Calculated properties

When La-doped antipolar orthorhombic Pbca ZrO2 with 12.5% La on the cation sites and 3.12% charge-compensating O vacancies on the O sites (clamped to the polar phase's (001) plane at 0% biaxial strain, in its own lowest orientation, one quasi-random Zr28La4O62 cell) is calculated with r2SCAN+rVV10, the mean atomic charge of La from Bader analysis is 2.15 e, the mean atomic charge of Zr from Bader analysis is 2.68 e and the mean atomic charge of O from Bader analysis is -1.35 e.

We ran r2SCAN+rVV10 on the polar Pca2₁ phase of Hf0.5Zr0.5O2 with 3.12 cat.% La and 3.12 cat.% P (stress-free, one quasi-random Hf15Zr15LaPO64 cell) and found that its mean atomic charge of La from Bader analysis is 2.15 e, its mean atomic charge of Hf from Bader analysis is 2.73 e, its mean atomic charge of Zr from Bader analysis is 2.69 e, its mean atomic charge of P from Bader analysis is 3.84 e and its mean atomic charge of O from Bader analysis is -1.36 e.

When HfO2 in the tetragonal P42/nmc structure with La replacing 6.25% of the cations, charge-balanced by vacancies on 1.56% of the O sites (clamped to the polar phase's (001) plane at 0% biaxial strain, in its own lowest orientation, one quasi-random Hf30La2O63 cell) is calculated with r2SCAN+rVV10 (remark: the tetragonal cell is distorted, and is tetragonal only on average), the mean atomic charge of La from Bader analysis is 2.16 e, the mean atomic charge of Hf from Bader analysis is 2.73 e and the mean atomic charge of O from Bader analysis is -1.37 e.

We ran r2SCAN+rVV10 on La/H co-substituted polar orthorhombic HfO2, La at 3.12% of the cation sublattice and H at 1.56% of the anion sublattice (stress-free, one quasi-random Hf31LaO63H cell) and found that its mean atomic charge of La from Bader analysis is 2.12 e, its mean atomic charge of Hf from Bader analysis is 2.73 e, its mean atomic charge of O from Bader analysis is -1.37 e and its mean atomic charge of H from Bader analysis is -0.63 e.

We ran r2SCAN+rVV10 on monoclinic (P21/c) HfO2 with La on 12.5% of the cation sites and compensating vacancies on 3.12% of the O sites (clamped to the polar phase's (111) plane at +2% biaxial strain, in its own lowest orientation, one quasi-random Hf28La4O62 cell) and found that its mean atomic charge of La from Bader analysis is 2.15 e.

We ran r2SCAN+rVV10 on the P21/c monoclinic phase of Hf0.5Zr0.5O2 with La dopants on 6.25% of cation sites and W co-dopants on 3.12% (stress-free, one quasi-random Zr15Hf14La2WO64 cell) and found that its mean atomic charge of La from Bader analysis is 2.14 e, its mean atomic charge of Hf from Bader analysis is 2.72 e, its mean atomic charge of Zr from Bader analysis is 2.68 e, its mean atomic charge of W from Bader analysis is 3.12 e and its mean atomic charge of O from Bader analysis is -1.34 e.

We ran r2SCAN+rVV10 on the polar Pca2₁ phase of ZrO2 with 6.25 cat.% La and 6.25 cat.% Nb (clamped to the polar phase's (001) plane at 0% biaxial strain, in its own lowest orientation, one quasi-random Zr28La2Nb2O64 cell) and found that its mean atomic charge of La from Bader analysis is 2.15 e, its mean atomic charge of Zr from Bader analysis is 2.69 e, its mean atomic charge of Nb from Bader analysis is 2.87 e and its mean atomic charge of O from Bader analysis is -1.33 e.